RPBE//r2SCAN+rVV10 gives the reaction 1/2 F2(g) → F(surface) on initially bare Si(111), with adatoms and rest atoms (2×2), after adsorbing 7.8 F per nm² (1.53 nm² cell) (remark: r2SCAN+rVV10 missed its lab check on metals; a rebuilt layer, which a real surface needn't reach) a mean energy of reaction for building up this coverage from zero of -4.25 eV and a mean ΔE_rxn from 5.2 nm⁻² up to this coverage of -4.12 eV.
rev-vdW-DF2//r2SCAN+rVV10 predicts that the reaction Cl(g) → Cl(surface) on ruthenium (101̄0) surface, bare before adsorption, with 13.1 × 10¹⁴ Cl atoms/cm² adsorbed (periodic surface cell, 0.92 nm² in area) (remark: r2SCAN+rVV10 missed its lab check; a rebuilt layer, which a real surface needn't reach; r2SCAN+rVV10's magnetism here may be an artefact) has a mean energy of reaction for building up this coverage from zero of -3.12 eV.
RPBE//r2SCAN+rVV10 gives the reaction N(surface) + 3 HF(g) → 3 F(surface) + NH3(g) on rearranged form of amorphous Si3N4 with F and NH, after replacing 3.4 N per nm² by 3 F each (1.16 nm² cell) (remark: not checked against measurements; a rebuilt layer, which a real surface needn't reach; its edge-sharing tetrahedra may be unusually reactive; one patch of a glass that a learned potential made) a mean ΔE_rxn from 2.6 nm⁻² up to this coverage of -2.54 eV.
HSE06//r2SCAN+rVV10 predicts that the reaction OH(surface) + 1/2 Cl2(g) → Cl(surface) + 1/2 O2(g) + 1/2 H2(g) on Ge(100)-(2×1):H,OH (one OH and one H per dimer, every OH on the same side of the row) after substituting Cl for 1.6 OH per nm² (periodic surface cell, 1.28 nm² in area) (remark: r2SCAN+rVV10 missed its lab check on metals) has a mean energy of reaction for building up this coverage from zero of 1.02 eV.
RPBE//r2SCAN+rVV10 predicts that the reaction 1/2 F2(g) → F(surface) on silver (111) surface, bare before adsorption, with 27.8 × 10¹⁴ F atoms/cm² adsorbed (periodic surface cell, 0.86 nm² in area) (remark: r2SCAN+rVV10 missed its lab check; a rebuilt layer, which a real surface needn't reach) has a mean energy of reaction for building up this coverage from zero of -1.88 eV and a mean ΔE_rxn from 20.9 nm⁻² up to this coverage of -1.85 eV.
rev-vdW-DF2//r2SCAN+rVV10 predicts that the reaction HCl(g) → HCl(surface, split or whole) on pristine monoclinic WO₃(001) slab after adding 3.7 HCl per nm² as adsorbate (periodic surface cell, 1.08 nm² in area) (remark: not checked against measurements) has a mean energy of reaction for building up this coverage from zero of -0.75 eV and a mean ΔE_rxn from 2.8 nm⁻² up to this coverage of -0.74 eV.
r2SCAN+rVV10 predicts that the reaction OH(surface) + 1/2 Cl2(g) → Cl(surface) + 1/2 O2(g) + 1/2 H2(g) on hydroxylated monoclinic ZrO2(001), with 7.5 bridging OH per nm², after replacing 0.9 OH per nm² by Cl (1.07 nm² cell) (remark: not checked against measurements) has a mean energy of reaction for building up this coverage from zero of 1.51 eV.
rev-vdW-DF2//r2SCAN+rVV10 gives the reaction HBr(g) → Br(surface) + 1/2 H2(g) on rhodium (100) surface, bare before adsorption, with 10.5 × 10¹⁴ Br atoms/cm² adsorbed (periodic surface cell, 1.15 nm² in area) (remark: r2SCAN+rVV10 missed its lab check; a rebuilt layer, which a real surface needn't reach; r2SCAN+rVV10's magnetism here may be an artefact) a mean energy of reaction for building up this coverage from zero of -1.11 eV.
r2SCAN+rVV10 predicts that the reaction O(g) → O(surface) on diamond(100)-(2×1), with one H on each dimer atom, after adsorbing 2.0 O per nm² (1.01 nm² cell) (remark: this method missed its lab check on metals; a rebuilt layer, which a real surface needn't reach) has a mean energy of reaction for building up this coverage from zero of -4.62 eV.